r²SCAN+U run on Li2VO3 in C2/m finished: largest atomic magnetic moment = 0.78 μB, μ0M = 0.00 T, E(lowest non-FM order) − E(FM) = -9 meV per magnetic atom
r2SCAN run on FeCoPd in P4mm finished: K0 = 186 GPa
r2SCAN run on LiLa5Si4ON10 in P1 finished: K0 = 143 GPa
r2SCAN run on HfTi4N4 in I4/m, (3 1 0) slab finished: E_vac − EF = 3.02 eV